With HSE, we obtain for an O vacancy with added Cl near the interface of Al2O3 on Al0.25Ga0.75N(0001) (0.8 Å into the amorphous Al2O3 from interface 1, the Ga face, (0001), of Al0.25Ga0.75N against Al2O3) (remark: one site in one model; a nearby site is lower; a lower state of another sort isn't counted; a lower structure may be missing; not checked against measurements) a binding energy (positive if bound) relative to a free Cl atom (Fermi level at the VBM of Al0.25Ga0.75N) of 0.41 eV and a binding energy (positive if bound) relative to a free Cl atom (Fermi level at mid-gap of Al0.25Ga0.75N) of 2.27 eV.

With r²SCAN, we obtain for an O vacancy with added Cl near the interface of SiO2 on the (001) surface of Si (model 2) (Si side of interface 1, d = 0.8 Å) (remark: one site in one model; the passivant doesn't stay bonded at the defect; not checked against measurements) a binding energy (positive if bound) relative to a free Cl atom (Fermi level at the CBM of Si) of 2.28 eV.

Calculations on O-deficient site (V_O) with added Cl close to the a-HfO2/a-SiO2 interface (1.2 angstroms inside the HfO2 (amorphous) from interface 1) with HSE (remark: one site in one model; includes a wider rearrangement of the stack; not checked against measurements) yield a binding energy (positive if bound) relative to a free Cl atom (charge +1 before and after) of 4.91 eV.

Calculations on a V_N–Cl pair near the SiO2/GaN(1-100) heterointerface (0.5 Å from interface 1 on the GaN side) with HISS (remark: one site in one model; includes a wider rearrangement of the stack; the carrier is trapped on other atoms nearby; its depth differs with its charge; not checked against measurements) yield a binding energy (positive if bound) relative to a free Cl atom (charge 0 before and after) of 2.92 eV.